Computed values

| formula | symmetry | case | method | remark | result |
|---|---|---|---|---|---|
| MgAu6 | P4/mmm | Li substituting for Au (8-fold site), 1 in 24 | HSE06 | - | substitution energy -0.84 eV |
| Ti<sub>5</sub>WMn<sub>4</sub> | P4/mmm, no. 123 | (110) face, d<sub>slab</sub> = 8.4 Å | r2SCAN | doubtful | work function φ 4.43 eV |
| Pd<sub>9</sub>AgSn<sub>2</sub> | P4/mmm, no. 123 | substitutional copper impurity at the palladium site (site 2 of 4), substitution level 1/18 | optB88-vdW | doubtful: it includes the strain energy of another functional's geometry | substitution energy 0.23 eV |
| Ti6N2O | P-31m | Bi substituting for Ti, 5.56% Bi | PBEsol | - | density of states within about 0.4 eV of the Fermi energy 0.670 states/eV per atom |